formula	system	theory	remark	result
ML NbOBr$_2$ (structure type: NbOI$_2$)	uniform polarization reversal at fixed lattice, s is the path length over all atoms	r2SCAN+rVV10	not checked against measurements	polar displacement of the metals along the metal-oxygen chain axis at s = 0.04 Å 0.10 Å; polar displacement of the metals along the metal-oxygen chain axis at s = 0.08 Å 0.08 Å; polar displacement of the metals along the metal-oxygen chain axis at s = 0.13 Å 0.05 Å; polar displacement of the metals along the metal-oxygen chain axis at s = 0.2 Å 0.01 Å; polar displacement of the metals along the metal-oxygen chain axis at s = 0.25 Å 0.00 Å
ML NbOCl$_2$ (structure type: NbOI$_2$)	at -2% strain along the halogen-bridged axis with the other axis held, uniform polarization reversal at fixed lattice, s is the path length over all atoms	r2SCAN+rVV10	not checked against measurements	polar displacement of the metals along the metal-oxygen chain axis at s = 0.04 Å 0.11 Å; polar displacement of the metals along the metal-oxygen chain axis at s = 0.1 Å 0.09 Å; polar displacement of the metals along the metal-oxygen chain axis at s = 0.15 Å 0.05 Å; polar displacement of the metals along the metal-oxygen chain axis at s = 0.22 Å 0.01 Å; polar displacement of the metals along the metal-oxygen chain axis at s = 0.27 Å 0.00 Å